First-principles data

formula	system	theory	remark	substitutional-solute segregation energy to the TiSi2 fracture surface from bulk TiSi2 (negative for favorable segregation) [eV]
substitutional Sb_Si at the coincidence-site interface of C54-structure TiSi2(001) with TiN(111) terminated by N	solute density one per 1.38 nm², 7:19 coincidence cell, 4.2° rotation, TiN strained by -3.1% and -3.6%, cell setting with a shortest and c longest	r2SCAN	not checked against measurements; an idealized interface, with no sites tried inside the TiN; the host has moments that may be an artifact; the conductor would break within itself first; the fracture surfaces are metastable	-2.16